crystal; symmetry; system; method; remark; E_surf [J/m²]
N6YZr5 (010); C2/m; 4.9 Å thick layer; DFT-HSE06; doubtful: it includes the strain energy of another functional's geometry; 3.20